| crystal | case | method | remark | Zn 1s binding energy shift in the initial-state approximation, relative to the Zn mean in the pristine film [eV] | change in the atom's initial-state Zn 1s binding energy on introducing the defect [eV] |
|---|---|---|---|---|---|
| amorphous InZnO_x (In/Zn = 1/5) | Zn atom (bonded to 3 O and 1 H; to 5 O without the defect; 1.76 Å from the defect) at an O vacancy holding one H (charge -1; as H on metal; the missing O was bonded to 1 In and 3 Zn; nearest metals Zn at 1.8 Å, Zn at 2.0 Å, Zn at 2.2 Å, In at 2.7 Å and Zn at 3.0 Å) | r2SCAN | not checked against measurements; a learned potential made the glass; it may ionize in a larger cell; metals trap two of the electrons, and in HSE06 such forms are almost never as stable as charge +1; includes a lasting rearrangement of the glass; without the cell's charged background, about 0.2 eV higher per unit of positive charge; with the core hole its sign may differ | 1.05 | 1.10 |
| amorphous GaZnO_x (Ga/Zn = 1/2) | Zn atom (neighbours O at 1.93, 1.96 and 2.03 Å; H at 1.60 Å; nearest metal Zn at 2.91 Å; 1.6 Å from the defect) at an O vacancy holding two H (charge 0; as two H on metals; the missing O was bonded to 4 Zn; nearest metals Zn at 1.6 Å, Zn at 1.8 Å, Zn at 2.3 Å, Zn at 2.6 Å and Zn at 3.4 Å) | r2SCAN | not checked against measurements; a learned potential made the glass; with the core hole its sign may differ | 0.51 | 0.60 |
| amorphous InZnO_x (In/Zn = 1/2) | Zn atom (bonded to 3 O and 1 H; to 4 O without the defect; 2.00 Å from the defect) at an O vacancy holding one H (charge +1; as H on metal; the missing O was bonded to 4 Zn; nearest metals Zn at 1.8 Å, Zn at 1.8 Å, Zn at 2.0 Å, Zn at 2.4 Å and Zn at 3.1 Å) | r2SCAN | not checked against measurements; a learned potential made the glass; without the cell's charged background, about 0.2 eV higher per unit of positive charge; with the core hole its sign may differ | 1.02 | 0.94 |
| amorphous InZnO_x (In/Zn = 1/3) | Zn atom (bonded to 4 O; 2.37 Å from the defect) (the lower in shift of 2 such) at interstitial H (charge -1; as H on metal; nearest metals Zn at 1.6 Å, Zn at 2.4 Å, Zn at 2.4 Å, Zn at 2.7 Å and Zn at 3.2 Å) | r2SCAN | not checked against measurements; a learned potential made the glass; usually not the lowest form at this charge; includes a lasting rearrangement of the glass; without the cell's charged background, about 0.2 eV higher per unit of positive charge; with the core hole its sign may differ | -0.54 | -0.16 |